PET-OMat-S (machine-learned potential) gives AgCu$_2$Bi (space group Pmmn) a lowest optical phonon at the zone centre (negative if imaginary) of 59.94 cm⁻¹. PBEsol gives Ag$_2$AsGaO$_4$ (space group P$\bar{3}$m1) (using the Ag$_2$InGaO$_4$ cell parameters) a lowest optical phonon at the zone centre (negative if imaginary) of -125.5 cm⁻¹. MACE-MPA-0 (machine-learned potential) gives Zr$_2$NbMo$_5$ (space group C2/m) a lowest optical phonon at the zone centre (negative if imaginary) of 96.95 cm⁻¹. optB88-vdW gives SrAuAs (space group P63/mmc) a lowest optical phonon at the zone centre (negative if imaginary) of 49.51 cm⁻¹. HSE06 gives Ca4Al6O13 (space group I-43m) a lowest optical phonon at the zone centre (negative if imaginary) of 76.90 cm⁻¹. PBEsol predicts that BaInSiF (space group P4/nmm) has a lowest optical phonon at the zone centre (negative if imaginary) of 59.01 cm⁻¹. BEEF-vdW predicts that AgIn2 (space group Fm-3m) has a lowest optical phonon at the zone centre (negative if imaginary) of 92.09 cm⁻¹. SevenNet-l3i5 (machine-learned potential) predicts that In2Al2N3As (space group Pmm2) (remark: doubtful: it relaxed to a cell whose proportions differ from the given one's by over 8%) has a lowest optical phonon at the zone centre (negative if imaginary) of 70.53 cm⁻¹. PET-OMat-S (machine-learned potential) predicts that MgAgSn (space group F$\bar{4}$3m) has a lowest optical phonon at the zone centre (negative if imaginary) of 127.2 cm⁻¹. PBEsol gives In$_3$Ga$_2$AsSb$_4$ (space group R3m) a lowest optical phonon at the zone centre (negative if imaginary) of 26.30 cm⁻¹. HSE06 predicts that MnCoNiZn (space group F$\bar{4}$3m) (remark: doubtful) has a lowest optical phonon at the zone centre (negative if imaginary) of 186.1 cm⁻¹. LDA predicts that CdSiN2 (space group I-42d) (+2.4% biaxial strain in the (001) plane) has a lowest optical phonon at the zone centre (negative if imaginary) of 121.8 cm⁻¹, a mean electronic relative permittivity of 5.818, a long-wavelength refractive index (mean over directions) of 2.412 and a birefringence (extraordinary less ordinary index) of -0.076. PET-OMAD-S (machine-learned potential) predicts that V$_4$CrFe (space group P4/mmm) (+2% (001) biaxial strain) has a lowest optical phonon at the zone centre (negative if imaginary) of 105.4 cm⁻¹. rVV10 gives Ge6SSeTe4 (space group P3m1) (-3% biaxial strain in the (0001) plane, other dimensions held) a lowest optical phonon at the zone centre (negative if imaginary) of 33.24 cm⁻¹. PET-OMat-S (machine-learned potential) predicts that Ca$_2$Ag$_3$Ga (space group Cm) has a lowest optical phonon at the zone centre (negative if imaginary) of 62.13 cm⁻¹. PBEsol predicts that LaRu$_2$Si$_2$N (space group I4/mmm) (under uniaxial strain of +3% in the [110] direction) has a lowest optical phonon at the zone centre (negative if imaginary) of 31.22 cm⁻¹.